Q: What does r²SCAN give for Sr$_2$TaO$_6$B [Cmcm, orthorhombic]?
A: The density is 5.53 g/cm³, the energy above competing phases is 115 meV/atom and the cohesive energy is 6.56 eV/atom.

Task: estimate the GGA-PBE result for Ru$_3$ReTa$_4$ [R-3m, rhombohedral].
Answer: shear modulus 75.7 GPa and Young's modulus 207 GPa

Q: What does r²SCAN give for IrBaSb [I4$_1$md, tetragonal] (without spin polarization)?
A: The bulk modulus is 76 GPa.

Task: estimate the r²SCAN result for K2NiSb2 [Cmmm].
Answer: density 4.19 g/cm³, energy above competing phases 136 meV/atom, cohesive energy 2.62 eV/atom and states at Fermi level 0.52 per eV per atom

Q: What does HSE06 with spin-orbit coupling give for monoclinic NiP2 [C2/c]?
A: The excess of the least direct gap over the band gap by HSE06 with spin-orbit coupling is 0.28 eV and the narrowing of HSE06's band gap by spin-orbit coupling is 0.00 eV.

Q: What does PBEsol, at 300 K with vibrations give for AlCrO3 [R-3]?
A: The volume at 300 K with vibrations by PBEsol is 9.10 Å³ per atom.

Task: estimate the r²SCAN result for BiPb$_3$Cs$_3$ [Cm, monoclinic].
Answer: volume 50.9 Å³/atom

Q: What does r²SCAN+rVV10 give for Ba2PbSn2S5 [P-1]?
A: The density is 5.30 g/cm³ and the cohesive energy is 4.31 eV/atom.

Task: estimate the r²SCAN result for InScO$_3$ [R-3, rhombohedral].
Answer: volume 12.2 Å³/atom

Task: estimate the r²SCAN result for VHgNaO$_4$ [Cmcm, orthorhombic].
Answer: shear modulus 28 GPa and Young's modulus 74 GPa

Task: estimate the PBEsol+DMFT at 600 K with a fixed double counting, paramagnetic result for ZrCo$_2$Ge [P6$_3$/mmc, hexagonal] (double counting: fixed, kelvin: 600).
Answer: paramagnet's gap by DMFT 0.0 eV, mass enhancement by DMFT 1.4, electronic heat capacity coefficient γ by DMFT, per formula unit 12.0 mJ/(mol K²), paramagnet's largest lasting local moment along one axis by DMFT 0.3 μB and largest instantaneous local moment along one axis by DMFT 1.44 μB

Task: estimate the r²SCAN result for Cs$_2$H$_{17}$ [P3, trigonal] (without spin polarization).
Answer: energy of formation -0.03 eV/atom

Q: What does r²SCAN give for SnZnNiCa$_6$ [Immm, orthorhombic] (without spin polarization)?
A: The energy of formation is -0.29 eV/atom.

Q: What does HSE give for RbSrAlF6 [I-4]?
A: The calculated band gap is 9.11 eV.

Task: estimate the r²SCAN result for CaEu4Br4F6 [P-3m1].
Answer: calculated band gap 0.83 eV

Task: estimate the r²SCAN+rVV10 result for RuLaI [P-3m1, trigonal].
Answer: volume 31.4 Å³/atom

Task: estimate the r²SCAN+U result for Rb2Li3Mn3O8 [C222].
Answer: calculated least direct gap 0.96 eV

Task: estimate the r²SCAN+rVV10 result for Lu$_2$S$_3$ [R-3c, rhombohedral].
Answer: volume 23.4 Å³/atom

Q: What does r²SCAN+U+rVV10 give for Mn$_2$Be$_3$O$_5$ [Cmc2$_1$, orthorhombic]?
A: The energy of formation is -2.54 eV/atom.

Task: estimate the HSEsol result for Cs2CuInBr6 [I4/mmm].
Answer: calculated band gap 1.29 eV

Task: estimate the r²SCAN+rVV10 result for CaCl2 [P-62m].
Answer: net moment 0.00 μB/atom

Task: estimate the r²SCAN+U result for Cs2LiMnO4 [Cmc21].
Answer: volume 18.5 Å³/atom

Task: estimate the an independent-particle absorption spectrum (r²SCAN+D4, shifted to HSE06's gap) result for LiH$_2$PO$_4$·H$_2$O [P1, triclinic] (gap: HSE06, wavelength: 589, thickness: 500).
Answer: calculated height of the onset of absorption above the band gap 1.03 eV, spread of the onset of absorption between polarisations 0.48 eV, absorption coefficient at 589 nm 0.00 per μm, limiting solar efficiency of a film 500 nm thick 0.0 %, refractive index at 589 nm 1.52 and birefringence at 589 nm 0.062

Task: estimate the r²SCAN+rVV10 result for K2HgIBr3 [P21].
Answer: volume 35.4 Å³/atom

Task: estimate the r²SCAN+rVV10 result for PbCa$_2$Cl$_6$ [P-62m, hexagonal].
Answer: calculated band gap 4.43 eV

Q: What does r²SCAN give for V$_3$Cr$_2$Se$_6$ [R3, rhombohedral]?
A: The volume is 19.3 Å³/atom.

Q: What does r²SCAN+rVV10 give for Zn$_3$RbAs$_3$ [Pm-3n, cubic]?
A: The calculated band gap is 0.00 eV.

Q: What does r²SCAN+rVV10 give for TeOF$_2$ [P2$_1$, monoclinic]?
A: The density is 5.16 g/cm³, the energy above competing phases is -6 meV/atom and the cohesive energy is 3.65 eV/atom.

Q: What does r²SCAN+U give for Fe$_4$Mn$_3$La$_8$O$_{24}$ [R-3, rhombohedral]?
A: The energy of formation is -2.88 eV/atom.

Q: What does GGA-PBE give for A15 CoV$_3$?
A: The density is 7.01 g/cm³, the energy above competing phases is -107 meV/atom, the cohesive energy is 5.50 eV/atom and the states at Fermi level is 0.61 per eV per atom.

Task: estimate the r²SCAN+rVV10 result for BrCl [P-1, triclinic].
Answer: density 3.31 g/cm³, energy above competing phases 81 meV/atom and cohesive energy 1.45 eV/atom

Experimentally, HgTe (F-43m) has a cohesive energy of 1.65 eV per atom. Experimentally, HgTe (zincblende, F-43m) has a density of 8.1 g/cm³ (300 K).
Q: What does r²SCAN give for HgTe [C2/c]?
A: The density is 8.24 g/cm³, the energy above competing phases is 43 meV/atom and the cohesive energy is 1.52 eV/atom.